When Mo(CO)6 on mono-Cl-terminated Si(100)-(2×1), both dimer atoms carrying one Cl each (coverage 0.85 per nm², intact) is calculated with RPA@PBEsol//r²SCAN+rVV10 (remark: not checked against measurements), the adsorption energy, defined as E(adsorbate/surface) − E(surface) − E(free adsorbate) is -0.28 eV.

When RuCpEt(CO)2 adsorbed on amorphous SiO2 with 4.1 Si-CH3 per nm² (coverage 0.69 per nm², intact) is calculated with ωB97M-V//r²SCAN+rVV10 (remark: not checked against measurements; one small patch, and a learned potential made the glass), the adsorption energy, defined as E(adsorbate/surface) − E(surface) − E(free adsorbate) is -0.69 eV.

When atomic Br adsorbed on hydroxylated monoclinic HfO2(-111), with 2.3 terminal OH and 2.3 bridging OH per nm² (coverage 0.76 per nm²) is calculated with HSE06-D3//r²SCAN+rVV10 (remark: not checked against measurements), the adsorption energy, defined as E(adsorbate/surface) − E(surface) − E(free adsorbate) is -0.98 eV and the adsorption energy referenced to half a gas-phase Br2 molecule is 0.17 eV.

When Hf(OEt)4 adsorbed on Ru(0001), with a quarter layer of O in hcp hollows (2×2) (coverage 0.57 per nm², intact) is calculated with rev-vdW-DF2 (remark: not checked against measurements; counts from the monomer, though the vapour can be largely dimers), the adsorption energy, defined as E(adsorbate/surface) − E(surface) − E(free adsorbate) is -2.65 eV.

We ran RPBE//rev-vdW-DF2 on the SiF4/Mo(110) adsorption system (remark: the same calculation in rev-vdW-DF2 missed its lab check) and found that its energy of adsorption (negative = exothermic) is 0.13 eV and its formation energy relative to HF(g), SiH4(g) and H2(g) is -4.51 eV.

When atomic Cl adsorbed on amorphous Al2O3 with 7.2 F per nm² (coverage 0.90 per nm²) is calculated with RPBE-D3//r²SCAN+rVV10 (remark: not checked against measurements; one small patch, and a learned potential made the glass; the surface is metastable, as it has a lower form; a bond of the surface opens), the adsorption energy, defined as E(adsorbate/surface) − E(surface) − E(free adsorbate) is -0.92 eV and the adsorption energy referenced to half a gas-phase Cl2 molecule is 0.37 eV.